{"formula": "indium(III) selenide", "sg": "P2₁, No. 4", "case": "temperature: 600, bands: hse06, carriers: electrons, doping: 19", "xc": "r²SCAN's bands fitted to HSE06's (with spin-orbit coupling)", "energy gap Eg of the band structure used, at the HSE06+SOC level [eV]": 1.13}
{"formula": "Bi2SeS2", "sg": "Pnma", "xc": "r²SCAN's bands fitted to HSE06's (with spin-orbit coupling)", "energy gap Eg of the band structure used, at the HSE06+SOC level [eV]": 1.16}
{"formula": "carbon dioxide", "sg": "P4₂/mnm, No. 136", "case": "temperature: 300, bands: hse06, carriers: electrons, doping: 19", "xc": "r²SCAN's bands fitted to HSE06's (with spin-orbit coupling)", "energy gap Eg of the band structure used, at the HSE06+SOC level [eV]": 8.40}
{"formula": "Ca2Pb", "sg": "Pnma", "case": "temperature: 600, bands: hse06, carriers: electrons, doping: 19", "xc": "r²SCAN's bands fitted to HSE06's (with spin-orbit coupling)", "energy gap Eg of the band structure used, at the HSE06+SOC level [eV]": 0.22}
{"formula": "platinum(II) iodide", "sg": "R3̄, No. 148", "xc": "r²SCAN's bands fitted to HSE06's (with spin-orbit coupling)", "energy gap Eg of the band structure used, at the HSE06+SOC level [eV]": 1.87}
{"formula": "magnesium cadmium antimonide (Mg₃CdSb₈)", "sg": "P1, No. 1", "xc": "r²SCAN's bands fitted to HSE06's (with spin-orbit coupling)", "energy gap Eg of the band structure used, at the HSE06+SOC level [eV]": 1.35}